crystal  symmetry  case  theory  remark  result
gaseous TaF5(thf)  -  name: pentafluoro(tetrahydrofuran)tantalum  binary-encounter-Bethe (BEB) theory on G0W0 levels//ωB97X-D3(BJ)  not checked against measurements  maximum total electron-impact ionization cross section 21.1 Å²; electron energy at the ionization cross section maximum 98 eV
rutile SnO$_{2}$  P4$_{2}$/mnm, no. 136  zinc–niobium complex (ZnSn–NbSn), charge +1, spin 1, about C1 symmetry, nucleus: Sn with 6 O at 2.02 to 2.20 Å, 4.93 Å from the atom with the most spin  PBEsol on HSE06 geometries  not a gapped ground state in this method  Voronoi spin population of the atom -0.006 electrons
amorphous InGaO_x (In/Ga = 2/1)  -  O atom (bonded to 2 In and 1 Ga at 1.86 to 2.21 Å), defect-free, melt-quenched sample 5  LAK on r2SCAN geometries  such values missed their lab check; a learned potential made the glass; the sign means little, as η is near 1  ¹⁷O quadrupole coupling constant (C_Q) 4.89 MHz
Ir(EtCp)(cod) adsorbed on Ir(211) precovered with 7.7 CO per nm²  -  1.82 nm² cell, cod: 1,5-cyclooctadiene  rev-vdW-DF2  -  net Bader charge of the adsorbate 0.51 e; work function change upon adsorption, ΔΦ -1.44 eV; highest-frequency harmonic mode of the adsorbate 3190 1/cm
N on O's site in amorphous Ga-Zn oxide (Ga:Zn = 5:1)  -  mean over sites, Fermi level at the conduction band minimum, against ½N2 and ½O2  r²SCAN  a learned potential made the glass; not checked against measurements, and a related check on crystals missed; a single hole may be bound too weakly  energy of formation for charge state 0 4.56 eV
elementary step Rh(C$_{2}$H$_{4}$)$_{2}$* → Rh(C$_{2}$H$_{4}$)* + C$_{2}$H$_{4}$* over the Al/Rh termination of RhAl(110) after deposition of 11.9 Al atoms per nm²  -  slab area 1.01 × 10⁻¹⁴ cm² per cell  harmonic transition-state theory on r2SCAN+rVV10//rev-vdW-DF2  the same calculation in rev-vdW-DF2 missed its lab check on clean surfaces' barriers  decadic logarithm of the forward rate coefficient in s⁻¹ at 200 °C 12.3; decadic logarithm of the forward rate coefficient in s⁻¹ at 300 °C 12.2; decadic logarithm of the forward rate coefficient in s⁻¹ at 400 °C 12.1; common logarithm of the rate constant of the back reaction in s⁻¹ per site, at 300 °C and unit coverages 0.7
polar orthorhombic (Pca21) HfO$_{2}$ with Gd on 6.25% of the cation sites and compensating vacancies on 1.56% of the O sites  -  ε = -3% (biaxial), (111) film, Hf$_{30}$Gd$_{2}$O$_{63}$ SQS supercell, uniform P reversal along the tetragonal-mediated path  r²SCAN  not checked against measurements  ferroelectric switching energy barrier 43.9 meV per formula unit; energy difference between the reversed and initial states at fixed dopant positions 29.1 meV per formula unit; ½ΔP on switching, c-axis component 50.6 μC/cm²
lithium and silicon co-doped zinc blende AlN, 4.17 at.% Li and 8.33 at.% Si on the cation sublattice  -  fully relaxed Al$_{42}$Si$_{4}$Li$_{2}$N$_{48}$ supercell, one special quasi-random structure  PBEsol  not checked against measurements  unit-cell dimension a 4.365 angstrom